At the DFT-PBEsol level, a (110)-oriented surface of Nowotny–Juza LiCdAs (film thickness 8.9 Å) shows an ionization potential of 4.26 eV.
According to HSE06@PBE, a 2D sheet of LiOH has a theoretical widest DOS gap near the Fermi level E_F of 5.599 eV and a theoretical energy of the lowest unoccupied state relative to the highest occupied state of 5.599 eV.
According to DFT-PBE, the (110) surface of B2 CoFe in Pm-3m (4.0 Å film) has a work function of 4.71 eV.
At the HSE06@PBE level, the (110) surface of zinc-blende InP in F-43m (4.2 Å film) shows a theoretical min. direct gap of 2.526 eV. Experiment gives bulk InP (sphalerite, F-43m) a band gap of 1.3 eV.
At the DFT-PBEsol level, a (110)-oriented surface of AuCu2Al in Pmmm, #47 (film thickness 4.4 Å) shows a work function of 4.77 eV.
At the DFT-PBE level, Ga substituting for Si (site 2 of 2) in ZrSiC2 in P3m1 (1 in 8) shows a theoretical widest DOS gap near the Fermi level E_F of 0.948 eV and a theoretical energy of the lowest unoccupied state relative to the highest occupied state of 0.000 eV.
At the DFT-PBEsol level, CoNiSi4 in Pmmn, #59 shows a unit-cell edge length a of 3.763 Å, a lattice constant b of 5.339 Å and a lattice constant c of 7.556 Å.
According to DFT-r2SCAN, a (100)-oriented surface of RuC2 in Pmmn, #59 (film thickness 6.4 Å) has a surface energy per unit area of 3.16 J m-2.
At the DFT-r2SCAN level, ZrTiNbN3 in Imm2, #44 shows a unit-cell edge length a of 3.114 Å, a lattice constant b of 4.421 Å and a lattice constant c of 9.428 Å.
According to BLYP+SOC, a (110)-oriented surface of α-W (film thickness 6.7 Å) (remark: doubtful: it includes the strain energy of another functional's geometry) has a surface energy per unit area of 2.52 J m-2. Experiment gives W (Im-3m) a mean surface energy of 2.8 J/m² (solid-vapor surface).
According to DFT (LDA), ZnSiN2 in R3m, #160 has a theoretical energy gap of 0.75 eV.
At the DFT-PBE level, dhcp Co shows a near-Fermi-level density of states (DOS, window half-width ≈ 0.2 eV) of 0.881 states/eV per atom, a mean Fermi speed of 3.347 10⁵ m/s, a spin polarisation near the Fermi level of -63.77 % and a largest local magnetic moment (spin contribution) of 1.665 μ_B. Measurements on Co (phase not stated) find an ordered moment of 1.71 μB (for Co, spin moment, 3d plus 4s, neutron diffraction).
According to PET-MAD-S 1.6 (machine-learned potential), Ga4B2Sb3P3 in P1, #1 has a polycrystalline longitudinal elastic wave velocity v_l of 5.388 km/s, a v_t (polycrystal) of 3.238 km/s and an elastic Debye temperature θ_D of 390.6 K.
According to HSE06@PBE, zinc-blende AlSb has a theoretical energy gap of 1.75 eV. Measurements on it find a band gap of 1.6 eV (sphalerite, 298 K).
At the DFT-PBE level, a (100)-oriented surface of FeB-type TiSi in Pnma, #62 (film thickness 9.7 Å) shows a work function of 2.96 eV.
At the DFT-r2SCAN level, a (110)-oriented surface of fluorite-type PtAl2 (film thickness 12.5 Å) (remark: doubtful: the k-mesh, or the interpolation on it, may be too coarse) shows a near-Fermi-level density of states (DOS, window half-width ≈ 0.2 eV) of 0.405 states/eV per atom.